Simulation summary

At the AM05 level, a sheet of RhPCl2 (remark: doubtful) shows an ionisation energy of 6.80 eV. According to HISS+SOC, ordered MgPbSe1.5Te0.5(010) (space group P1, No. 1) (8.3 Å film) has an ionisation energy of 5.38 eV.